Calculated properties

According to HISS+SOC, BaSrCo2Rh4In8 (space group P2/m) (remark: doubtful: the run may have ended in a false, metastable or unconverged electronic or spin state) has a density of states N(E) averaged over approximately EF ± 0.4 eV of 0.384 states/eV per atom.
At the OFR2 level, Pt2NiZn (space group I4/mmm) (ferromagnetic configuration) (remark: doubtful: the average over energy may be far from the value at the Fermi level itself, and can even change the other way) shows a density of states N(E) averaged over approximately EF ± 0.4 eV of 0.783 states/eV per atom.
According to r2SCAN meta-GGA, MoFe3B4 (space group Cc) has a density of states N(E) averaged over approximately EF ± 0.4 eV of 0.516 states/eV per atom, a spin polarisation near the Fermi level of -31.61 %, a largest atomic spin magnetic moment of 2.421 Bohr magnetons and an energy relative to the Pm ordering of 43.82 meV/atom.
At the rev-vdW-DF2 level, Fe8S4TeSe3 (space group I4mm) (ε_[100] = +1.2%, uniaxial) shows a density of states N(E) averaged over approximately EF ± 0.4 eV of 0.782 states/eV per atom, an E_strained − E_unstrained of 0.540 meV/atom and a tension-positive uniaxial stress of 0.992 GPa.
According to HISS, FeRu5Sn6 (space group C2/m) has a density of states N(E) averaged over approximately EF ± 0.4 eV of 0.277 states/eV per atom, a spin polarisation near the Fermi level of -32.04 % and a largest atomic spin magnetic moment of 3.199 Bohr magnetons.
According to HSE06 hybrid DFT, Pd6AlSb (space group Amm2) has a density of states N(E) averaged over approximately EF ± 0.4 eV of 0.267 states/eV per atom.
According to AM05, La4Ni6Pt2SiGe7 (space group I-42m) has a density of states N(E) averaged over approximately EF ± 0.4 eV of 0.613 states/eV per atom.
According to WC, Ge2AsP (space group Amm2) has a density of states N(E) averaged over approximately EF ± 0.4 eV of 0.244 states/eV per atom.
According to DFT (PBEsol), MgMnCo2 (space group R-3m) (remark: doubtful) has a density of states N(E) averaged over approximately EF ± 0.4 eV of 1.047 states/eV per atom, a G_Hill of 71.12 GPa, a Hill Young's modulus EH of 184.4 GPa, a single-crystal elastic constant C11 of 277.8 GPa, a single-crystal elastic constant C12 of 101.7 GPa and a single-crystal elastic constant C13 of 76.42 GPa.
At the rev-vdW-DF2 level, Ti3NbAl12 (space group Im-3m) shows a density of states N(E) averaged over approximately EF ± 0.4 eV of 0.585 states/eV per atom.
At the r2SCAN meta-GGA level, Sn3Ge2Si (space group P3m1) shows a density of states N(E) averaged over approximately EF ± 0.4 eV of 0.119 states/eV per atom.
According to BLYP, NaLiAgF6 (space group P-31c) (remark: doubtful: the average over energy may be far from the value at the Fermi level itself, and can even change the other way) has a density of states N(E) averaged over approximately EF ± 0.4 eV of 0.612 states/eV per atom.
At the BEEF-vdW level, Ca2N2S (space group C2/c) shows a density of states N(E) averaged over approximately EF ± 0.4 eV of 0.543 states/eV per atom.
According to HSE06+D3(BJ), Sn4S5Te3 (space group P3m1) (+2% [1-100] uniaxial strain, lateral dimensions fixed) has a density of states N(E) averaged over approximately EF ± 0.4 eV of 0.162 states/eV per atom.
According to MS0, GdSn3 (space group P4/mmm) (ε_[110] = -1%, uniaxial) has a density of states N(E) averaged over approximately EF ± 0.4 eV of 0.503 states/eV per atom and a largest atomic spin magnetic moment of 6.920 Bohr magnetons.
According to WC, Tl-2212 (Ba2CaCu2Tl2O8) (ε_[100] = +1.6%, uniaxial) has a density of states N(E) averaged over approximately EF ± 0.4 eV of 0.163 states/eV per atom.
According to r2SCAN meta-GGA, CoNi3Si8 (space group Cmmm) has a density of states N(E) averaged over approximately EF ± 0.4 eV of 0.167 states/eV per atom.
At the DFT-LDA level, WPo3Se8 (space group R-3m) (remark: doubtful: the average over energy may be far from the value at the Fermi level itself, and can even change the other way) shows a density of states N(E) averaged over approximately EF ± 0.4 eV of 0.363 states/eV per atom.
According to GAM, HfTa3Nb4 (space group I4/mmm) has a density of states N(E) averaged over approximately EF ± 0.4 eV of 1.492 states/eV per atom.
At the DFT (PBEsol) level, AuBi2F8 (space group C2/m) shows a density of states N(E) averaged over approximately EF ± 0.4 eV of 0.095 states/eV per atom.
According to HSE03, WCu3 (space group Immm) has a density of states N(E) averaged over approximately EF ± 0.4 eV of 0.469 states/eV per atom.
According to MS0, CaTaO3 (space group I4/mcm) has a density of states N(E) averaged over approximately EF ± 0.4 eV of 0.289 states/eV per atom.
At the r2SCAN meta-GGA level, LaCe2Sn3Bi6 (space group C2/m) (+3% uniaxial strain along [010], other dimensions held) shows a density of states N(E) averaged over approximately EF ± 0.4 eV of 1.454 states/eV per atom, an E_strained − E_unstrained of 6.086 meV/atom and a tension-positive uniaxial stress of 2.047 GPa.
At the r2SCAN meta-GGA level, Cr3NiP4 (space group Cm) shows a density of states N(E) averaged over approximately EF ± 0.4 eV of 0.483 states/eV per atom, a spin polarisation near the Fermi level of -12.99 % and a largest atomic spin magnetic moment of 1.862 Bohr magnetons.